Task: estimate the DFT-LDA result for tetragonal P42/nmc ZrO$_2$ with Ga substituting 12.5% of the cation sites and charge-compensating vacancies on 3.12% of the O sites (-2% biaxial strain relative to the polar phase's (111) plane, lowest-energy orientation for this phase, one Zr$_{28}$Ga$_4$O$_{62}$ SQS cell) (remark: the same calculation in r2SCAN+rVV10 missed its lab check; the tetragonal cell is distorted, and is tetragonal only on average).
Answer: direction-averaged clamped-strain static permittivity 29.0, zero-frequency out-of-plane permittivity, strain-clamped, with the fourfold axis roughly 55° from the film normal 27.0, minimum principal static dielectric constant (clamped, constant strain) 23.3, intermediate principal component of the static permittivity tensor (clamped) 28.4 and greatest principal value of the static relative permittivity tensor at zero strain change 35.3

Task: estimate the HSE06 hybrid DFT result for magnesium and tantalum co-doped ZrO$_2$, monoclinic P21/c polymorph, 3.12% and 6.25% of cation sites respectively (unstressed, disorder represented by a single Zr$_{29}$Ta$_2$MgO$_{64}$ quasirandom cell).
Answer: direction-averaged clamped-strain static permittivity 19.7, minimum principal static dielectric constant (clamped, constant strain) 16.4, intermediate principal component of the static permittivity tensor (clamped) 20.4 and greatest principal value of the static relative permittivity tensor at zero strain change 22.1

Task: estimate the r²SCAN+rVV10 with PBEsol's Born charges and ε∞ result for the 8-formula-unit SrTiO$_3$ perovskite supercell with 7 Zr substituted for Ti (one special quasirandom structure, stress-free geometry, space group P$\bar{1}$, pseudocubic a ≤ b ≤ c, mechanically clamped single domain at 0 K) (remark: this method missed its lab check; omits the quantum motion that keeps real SrTiO3 non-polar).
Answer: Tr(ε$_{static}$)/3 63.4, static κ along the a axis 62.5, static dielectric tensor component ε$_{bb}$ 68.1 and zero-frequency relative permittivity for E ∥ c 59.5

Task: estimate the HSE06 hybrid DFT result for cation-codoped polar orthorhombic Hf$_{0.5}$Zr$_{0.5}$O$_2$ containing Ga (3.12% of cation sites) and Ta (3.12% of cation sites) (unstressed, disorder represented by a single Hf$_{15}$Zr$_{15}$GaTaO$_{64}$ quasirandom cell).
Answer: direction-averaged clamped-strain static permittivity 23.3, ε$_{11}$^S (static, a = long axis) 19.8, clamped static relative permittivity along b 25.4 and clamped static relative permittivity along the polar axis c 24.8